First-principles data

orthorhombic Al1 Ga1 Hf2 In2 Ti2 (#25) | MS-B86bl (remark: doubtful: it includes the strain energy of another functional's geometry) | E$_{form}$: -0.35 eV atom⁻¹